Calculated properties

tetragonal Sc-Pd-Zn compound Sc5PdZn4 (P4/mmm, #123)
functional: DFT (r2SCAN)
elastic shear modulus: 48.6 GPa
E: 123 GPa
lateral contraction ratio ν: 0.27
density ρ: 5.36 g cm⁻³
B: 88.4 GPa
universal anisotropic index: 0.81

orthorhombic Hf-Ti compound HfTi3 (Cmcm, #63)
functional: DFT (r2SCAN)
elastic shear modulus: 53.2 GPa
E: 138 GPa
lateral contraction ratio ν: 0.30
density ρ: 7.18 g cm⁻³
B: 114 GPa
universal anisotropic index: 0.02

orthorhombic yttrium aluminum sulfide (Y6AlS4) (Cmcm, #63)
functional: DFT (r2SCAN)
elastic shear modulus: 44.1 GPa
E: 112 GPa
lateral contraction ratio ν: 0.27
density ρ: 4.48 g cm⁻³
B: 83.1 GPa
universal anisotropic index: 0.58

TiAgIn2 (P4/mmm)
functional: DFT (r2SCAN)
elastic shear modulus: 42.9 GPa
E: 111 GPa
lateral contraction ratio ν: 0.29
density ρ: 8.22 g cm⁻³
B: 87.7 GPa
universal anisotropic index: 0.40

InSnF3 (Cm)
functional: r²SCAN+rVV10
elastic shear modulus: 7.8 GPa
E: 18.8 GPa
lateral contraction ratio ν: 0.21
density ρ: 5.01 g cm⁻³
B: 9.3 GPa
universal anisotropic index: 14

orthorhombic Y-Pd-Ag compound YPdAg (Cmcm, #63)
functional: DFT (r2SCAN)
elastic shear modulus: 28.0 GPa
E: 76.5 GPa
lateral contraction ratio ν: 0.37
density ρ: 8.22 g cm⁻³
B: 95.1 GPa
universal anisotropic index: 0.91

trigonal bismuth palladium telluride (BiPd2Te3) (P-3m1, #164)
functional: r²SCAN+rVV10
elastic shear modulus: 23.4 GPa
E: 62.4 GPa
lateral contraction ratio ν: 0.33
density ρ: 8.87 g cm⁻³
B: 61.3 GPa
universal anisotropic index: 2.0

monoclinic Pd-Pt-Sn compound Pd2PtSn4 (C2/m, #12)
functional: DFT (r2SCAN)
elastic shear modulus: 30.8 GPa
E: 83.5 GPa
lateral contraction ratio ν: 0.35
density ρ: 9.84 g cm⁻³
B: 91.5 GPa
universal anisotropic index: 3.7

ErPtIn (P-62m)
functional: DFT (r2SCAN)
elastic shear modulus: 36.3 GPa
E: 98.6 GPa
lateral contraction ratio ν: 0.36
density ρ: 12.5 g cm⁻³
B: 113 GPa
universal anisotropic index: 0.75

CaAg3Al2 (Cmmm)
functional: DFT (r2SCAN)
elastic shear modulus: 41.4 GPa
E: 106 GPa
lateral contraction ratio ν: 0.28
density ρ: 5.92 g cm⁻³
B: 79.1 GPa
universal anisotropic index: 0.19

Nb2PdSn (Immm)
functional: DFT (r2SCAN)
elastic shear modulus: 49.9 GPa
E: 137 GPa
lateral contraction ratio ν: 0.37
density ρ: 9.67 g cm⁻³
B: 174 GPa
universal anisotropic index: 6.3

Ti3P-type Ta3Si
functional: DFT (r2SCAN)
elastic shear modulus: 95.8 GPa
E: 251 GPa
lateral contraction ratio ν: 0.31
density ρ: 14.1 g cm⁻³
B: 221 GPa
universal anisotropic index: 0.20
observed: density 14.11 g/cm³ (PTi3 type)

monoclinic calcium silver bismuth sulfide (CaAgBiS3) (P21/m, #11)
functional: DFT (r2SCAN)
elastic shear modulus: 21.1 GPa
E: 55.1 GPa
lateral contraction ratio ν: 0.31
density ρ: 5.34 g cm⁻³
B: 45.4 GPa
universal anisotropic index: 1.1

Pd7P3 (R-3)
functional: DFT (r2SCAN)
elastic shear modulus: 28.9 GPa
E: 82.0 GPa
lateral contraction ratio ν: 0.42
density ρ: 9.42 g cm⁻³
B: 162 GPa
universal anisotropic index: 0.88
observed: Pd7P3 (rhombohedral, R3): density 9.53 g/cm³ (X-ray density, X-ray diffraction)

tetragonal Mg-Rh-Au compound Mg2RhAu (P4/mmm, #123)
functional: DFT (r2SCAN)
elastic shear modulus: 54.2 GPa
E: 140 GPa
lateral contraction ratio ν: 0.29
density ρ: 9.09 g cm⁻³
B: 111 GPa
universal anisotropic index: 0.90

cubic calcium yttrium telluride (CaY6Te8) (Fm-3m, #225)
functional: r²SCAN+rVV10
elastic shear modulus: 33.3 GPa
E: 83.8 GPa
lateral contraction ratio ν: 0.26
density ρ: 5.74 g cm⁻³
B: 57.9 GPa
universal anisotropic index: 1.8

rhombohedral InGeSe (R-3m, #166)
functional: r²SCAN+rVV10
elastic shear modulus: 20.5 GPa
E: 51.3 GPa
lateral contraction ratio ν: 0.25
density ρ: 5.41 g cm⁻³
B: 32.3 GPa
universal anisotropic index: 1.3

cubic Cu6TiGeS8 (F-43m, #216)
functional: DFT (r2SCAN)
elastic shear modulus: 22.7 GPa
E: 62.5 GPa
lateral contraction ratio ν: 0.38
density ρ: 4.33 g cm⁻³
B: 85.9 GPa
universal anisotropic index: 1.0

orthorhombic Nb-Pt compound Nb5Pt (Cmmm, #65)
functional: DFT (r2SCAN)
elastic shear modulus: 68.6 GPa
E: 185 GPa
lateral contraction ratio ν: 0.35
density ρ: 10.5 g cm⁻³
B: 199 GPa
universal anisotropic index: 0.23

cubic thulium osmium germanide (Tm4Os7Ge6) (Im-3m, #229)
functional: DFT (r2SCAN)
elastic shear modulus: 97.1 GPa
E: 248 GPa
lateral contraction ratio ν: 0.28
density ρ: 14.3 g cm⁻³
B: 186 GPa
universal anisotropic index: 0.00

La3ZrSb5 (P63/mcm)
functional: r²SCAN+rVV10
elastic shear modulus: 37.2 GPa
E: 94.0 GPa
lateral contraction ratio ν: 0.26
density ρ: 7.24 g cm⁻³
B: 66.4 GPa
universal anisotropic index: 0.03

tetragonal Ba-Mg-Co-Ga compound BaMgCoGa2 (P4/mmm, #123)
functional: DFT (r2SCAN)
elastic shear modulus: 41.9 GPa
E: 102 GPa
lateral contraction ratio ν: 0.21
density ρ: 5.50 g cm⁻³
B: 58.9 GPa
universal anisotropic index: 1.2

monoclinic Sr-Rh-Cu compound Sr3RhCu (P21/m, #11)
functional: DFT (r2SCAN)
elastic shear modulus: 12.6 GPa
E: 32.1 GPa
lateral contraction ratio ν: 0.28
density ρ: 4.48 g cm⁻³
B: 21.7 GPa
universal anisotropic index: 3.2

orthorhombic CaZnSiO4 (Cmcm, #63)
functional: DFT (r2SCAN)
elastic shear modulus: 49.5 GPa
E: 132 GPa
lateral contraction ratio ν: 0.33
density ρ: 3.90 g cm⁻³
B: 128 GPa
universal anisotropic index: 2.0